{"compound": "KNaNbOF5", "space_group": "P4/nmm", "system": "(100) surface, 8.9 Å film", "method": "GGA-PBEsol", "electron affinity [eV]": 3.79}
{"compound": "Cd5S2Te3", "space_group": "Imm2", "system": "(100) surface, 6.6 Å film", "method": "GGA-PBEsol", "surface energy [J/m²]": 0.32}
{"compound": "beta1-Cu3Al", "space_group": "Fm-3m", "method": "r²SCAN", "density of states within about 0.4 eV of the Fermi level [states/eV per atom]": 0.262}
{"compound": "CoIn8", "space_group": "P31m", "system": "Mg substituting for In (next to 9 In), 1 in 24", "method": "HSE", "substitution energy [eV]": 0.06}
{"compound": "Ti2TaNbC3(11-20) slab", "space_group": "R3m, #160", "system": "thickness t = 6.2 Å", "method": "GGA-PBEsol", "work function [eV]": 3.61}
{"compound": "Sc4PtAu3", "space_group": "Pmmm, #47", "system": "neutral Au on the Sc site (next to 8 Au), 32-atom supercell", "method": "r²SCAN", "density of states within about 0.4 eV of the Fermi level [states/eV per atom]": 0.588}
{"compound": "La4PoTe3", "space_group": "Pm-3m, #221", "method": "BEEF-vdW", "volume [Å³ per atom]": 35.4}
{"compound": "Ti2Cr2C3", "space_group": "C2/m, #12", "method": "GGA-PBEsol", "shortest distance between two atoms [Å]": 1.918}
{"compound": "IrRh2Zn", "space_group": "I-4m2", "method": "GGA-PBEsol", "density of states within about 0.2 eV of the Fermi level [states/eV per atom]": 0.674, "mean Fermi velocity [10⁵ m/s]": 3.673, "shear modulus (Hill average) [GPa]": 115.5, "Young's modulus (Hill average) [GPa]": 302.8, "elastic constant C11 [GPa]": 374.8, "elastic constant C12 [GPa]": 216.6}
{"compound": "PbCl2-type EuCl2(010) slab", "system": "thickness t = 4.4 Å", "method": "GGA-PBEsol", "mean distance to the nearest neighbour [Å]": 2.838, "distance between the film's outermost nuclei [Å]": 2.754, "shortest distance between two atoms [Å]": 2.838}
{"compound": "PtAg3(010) slab", "space_group": "C2/m, #12", "system": "thickness t = 4.2 Å", "method": "r2SCAN+SOC", "work function [eV]": 4.39}
{"compound": "LaAu2Ge2", "space_group": "P4/nmm, #129", "system": "neutral vacancy on the Au sublattice (4-fold site), 30-atom supercell", "method": "SG4", "density of states within about 0.4 eV of the Fermi level [states/eV per atom]": 0.401}
{"compound": "MnPt6Ni5", "space_group": "P2/m", "method": "GGA-PBEsol", "density of states within about 0.4 eV of the Fermi level [states/eV per atom]": 1.455, "spin polarisation near the Fermi level [%]": -9.39, "shear modulus (Hill average) [GPa]": 98.63, "Young's modulus (Hill average) [GPa]": 258.6, "largest spin moment on one atom [μB]": 3.244, "Poisson's ratio (Hill average)": 0.311}
{"compound": "BaMg2Au", "space_group": "Cmcm", "system": "(001) surface, 16.8 Å film", "method": "BEEF-vdW", "density of states within about 0.2 eV of the Fermi level [states/eV per atom]": 0.587}
{"compound": "PbSnSSe", "space_group": "Cm, #8", "system": "Bi dopant on a Sn site (5-fold site), site fraction 1/6", "method": "r2SCAN+rVV10", "calculated widest gap near the Fermi level [eV]": 0.789, "calculated gap between filled and empty levels [eV]": 0.000}
{"compound": "PdNiIn2", "space_group": "Fm-3m, #225", "method": "r²SCAN", "volume [Å³ per atom]": 16.4}
{"compound": "Ba2NiOsO6", "space_group": "Fm-3m, #225", "system": "Y dopant on a Ba site, site fraction 1/8", "method": "HISS", "net spin moment of the cell [μB]": 17, "largest spin moment on one atom [μB]": 1.797}
{"compound": "ZrTi3N", "space_group": "Pm-3m, #221", "system": "neutral Zr on the Ti site, 40-atom supercell", "method": "DFT-LDA", "density of states within about 0.4 eV of the Fermi level [states/eV per atom]": 0.971}
{"compound": "CaLaPdAu", "space_group": "F-43m", "system": "(110) surface, 5.1 Å film", "method": "rMS-RPBEl", "work function [eV]": 2.42}
{"compound": "Sc2O", "system": "slab model of the (101) surface, ~12 Å thick, outermost Sc replaced by Ga", "method": "HISS+SOC", "work function [eV]": 3.55}
{"compound": "Al5P3Sb2", "space_group": "Imm2, #44", "system": "neutral vacancy on the P sublattice (site 1 of 2), relative to the pure elements, supercell of 50 atoms", "method": "MACE-MPA-0 (machine-learned potential)", "remark": "doubtful", "defect formation energy [eV]": 3.00}
{"compound": "Au2Cu3(001) slab", "space_group": "Immm, #71", "system": "thickness t = 14.6 Å", "method": "r²SCAN", "density of states within about 0.2 eV of the Fermi level [states/eV per atom]": 0.285}
{"compound": "Sr5RhAg2", "space_group": "P-1, #2", "system": "Au dopant on a Rh site, site fraction 1/4", "method": "vdW-DF3-opt2", "remark": "doubtful: it includes the strain energy of another functional's geometry", "substitution energy [eV]": -1.19}
{"compound": "MgCd2S3(010) slab", "space_group": "Cmc21, #36", "system": "thickness t = 3.5 Å", "method": "HSE12s", "electron affinity [eV]": 3.08}
{"compound": "HgTl", "space_group": "Pm-3m, #221", "method": "r2SCAN+SOC", "density of states within about 0.2 eV of the Fermi level [states/eV per atom]": 0.552, "mean Fermi velocity [10⁵ m/s]": 10.18}
{"compound": "Cd2SSe", "space_group": "Pmm2, #25", "method": "HSE", "calculated widest gap near the Fermi level [eV]": 1.697, "calculated gap between filled and empty levels [eV]": 1.697}
{"compound": "Cd3HgTe4", "space_group": "P-4m2, #115", "method": "GW (G0W0@PBEsol)", "calculated widest gap near the Fermi level [eV]": 0.717, "calculated gap between filled and empty levels [eV]": 0.717, "experimental value": "Cd0.75Hg0.25Te (alloy, F-43m): optical gap 1.03 eV (film, electrodeposited, annealed at 300 C, optical absorption)"}
{"compound": "Hf2Ta2SSe7", "space_group": "P3m1, #156", "method": "optB86b-vdW", "density of states within about 0.4 eV of the Fermi level [states/eV per atom]": 0.370}
{"compound": "CoNiAl5", "space_group": "Cm, #8", "method": "optB88-vdW", "calculated band gap [eV]": 0.00}
{"compound": "CdZn2S2Se(11-20) slab", "space_group": "R3m, #160", "system": "thickness t = 3.9 Å", "method": "DFT-LDA", "ionization potential [eV]": 6.34}
{"compound": "Pd5Sn(100) slab", "space_group": "C2/m, #12", "system": "thickness t = 12.4 Å", "method": "HSE", "remark": "doubtful: it includes the strain energy of another functional's geometry", "surface energy [J/m²]": 1.42}
{"compound": "SrGeV2O8", "space_group": "P-3, #147", "method": "r²SCAN", "calculated widest gap near the Fermi level [eV]": 3.620, "calculated gap between filled and empty levels [eV]": 3.620}